First-principles data

According to ωB97X-D3(BJ), gaseous ReO3Br⁺ (doublet, cation of: bromotrioxorhenium) has a minimum center–ligand bond length r(Re–O) of 1.660 angstrom, a longest Re(center)–O(ligand) distance of 1.835 angstrom, a R_Re–Br of 2.302 angstrom, a minimum bond angle θ(Br–Re–O) of 110 °, a maximum Br-Re-O angle of 113 ° and a minimum O-Re-O angle of 107 °.
At the ωB97X-D3(BJ) level, gaseous ReO3(OMe)⁻ (doublet, anion of: methoxotrioxorhenium) shows a minimum center–ligand bond length r(Re–O) of 1.725 angstrom, a longest Re(center)–O(ligand) distance of 1.934 angstrom, a minimum O-Re-O angle of 91 ° and a widest O–Re–O angle of 117 °.
According to ωB97X-D3(BJ), gaseous ReO3Cl⁺ (doublet, cation of: chlorotrioxorhenium) has a minimum center–ligand bond length r(Re–O) of 1.659 angstrom, a longest Re(center)–O(ligand) distance of 1.832 angstrom, a R_Re–Cl of 2.164 angstrom, a minimum bond angle θ(Cl–Re–O) of 110 °, a maximum Cl-Re-O angle of 113 ° and a minimum O-Re-O angle of 107 °.